DFT results

OH-terminated amorphous InGaZnO4 (6.9 OH nm⁻²), N atom (in C7H11NZr; bonded to 2 C and Zr, and to Ga of the surface) of the adsorbed product of the step O-H* + O-Zr(C5H5)(NMe2)2* → (O)2Zr(C5H5)(NMe2)* + HNMe2 (earlier: ZrCp(NMe2)3 binds at O-H and loses NMe2 as HNMe2), at a coverage of 0.86/nm² | r²SCAN+rVV10 (remark: one small patch, and a learned potential made the glass; the surface is metastable, as it has a lower form; the product may have lower forms) | smallest bond length d(N–C) 1.47 Å | length of the longest nitrogen–carbon bond 1.48 Å | d_N-Zr 2.42 Å | nitrogen–gallium bond distance to the surface 1.92 Å | height above the topmost non-hydrogen atom of the adsorbate-free surface 0.3 Å
pristine p(2×2)-reconstructed Ge(100) with buckled dimers, N atom (in C6H18HfN3; bonded to 2 C and Hf, and to Ge of the surface) of the adsorbed product of the step Hf(NMe2)3* → Hf(NMe2)2* + NMe2* (earlier: Hf(NMe2)4 dissociates at its bond to NMe2), at a coverage of 0.78/nm² | r²SCAN+rVV10 (remark: the product may have lower forms) | smallest bond length d(N–C) 1.46 Å | length of the longest nitrogen–carbon bond 1.47 Å | d_N-Hf 2.09 Å | nitrogen–germanium bond distance to the surface 2.24 Å | height above the topmost non-hydrogen atom of the adsorbate-free surface 1.5 Å
Cu(111) (clean surface), N atom (in C2H5N; bonded to 2 C, and to Cu of the surface) of the adsorbed product of the step NMe2* → MeN=CH2* + H* (earlier: NMe2 is adsorbed alone), at a coverage of 1.14/nm² | r²SCAN+rVV10 (remark: the product may have lower forms) | smallest bond length d(N–C) 1.27 Å | length of the longest nitrogen–carbon bond 1.46 Å | nitrogen–copper bond distance to the surface 2.05 Å | height above the topmost non-hydrogen atom of the adsorbate-free surface 2.2 Å
hydroxylated (1-102)-oriented α-Al2O3 slab with 4.1 singly coordinated and 4.1 bridging OH groups per nm², N atom (bonded to 2 C, and to Al of the surface) of intact adsorbed pyridine, at a coverage of 0.82/nm² | r²SCAN+rVV10 | smallest bond length d(N–C) 1.34 Å | length of the longest nitrogen–carbon bond 1.35 Å | nitrogen–aluminum bond distance to the surface 2.03 Å | height above the topmost non-hydrogen atom of the adsorbate-free surface 0.4 Å
Co(0001) (clean surface), N atom (in C6H18N3Ti; bonded to 2 C and Ti, and to Co of the surface) of the adsorbed product of the step Ti(NMe2)4 → Ti(NMe2)3* + NMe2*, at a coverage of 1.19/nm² | r²SCAN+rVV10 (remark: the product may have lower forms) | smallest bond length d(N–C) 1.46 Å | length of the longest nitrogen–carbon bond 1.47 Å | d_N-Ti 2.03 Å | nitrogen–cobalt bond distance to the surface 2.10 Å | height above the topmost non-hydrogen atom of the adsorbate-free surface 2.4 Å
GaN(10-10) (clean surface), N atom (bonded to 2 C and Sn; one of 2 alike) of intact adsorbed Sn(NMe2)4, at a coverage of 1.01/nm² | r²SCAN+rVV10 | smallest bond length d(N–C) 1.44 Å | length of the longest nitrogen–carbon bond 1.45 Å | d_N-Sn 2.04 Å | height above the topmost non-hydrogen atom of the adsorbate-free surface 3.6 Å